Calculated properties

MgCd4S3Se2 (space group Cm), mercury substitutional on cadmium (Hg_Cd) (site 4 of 4), 1/16 substitution by DFT-HSE06 => substitution energy E_sub 1.04 eV
Ti2WMoC3 (space group P1), Ta substituting for Mo, 1 in 4 by rev-vdW-DF2 => average DOS within approximately ±0.4 eV of the Fermi level 0.371 states/eV per atom